## Zn₇S₃Te₄ [#44]
hybrid DFT (HSE06) results
cell volume per atom: 24.8 Å3/atom

## Ge₂BiSbSe₅ [#8]
DFT (PBEsol) results
cell volume per atom: 25.8 Å3/atom

## Co₂MnVTa₂ [#12]
r2SCAN+rVV10 results
remark: doubtful
cell volume per atom: 13.3 Å3/atom

## NiYB₂ [#38]
DFT-LDA results
cell volume per atom: 12.9 Å3/atom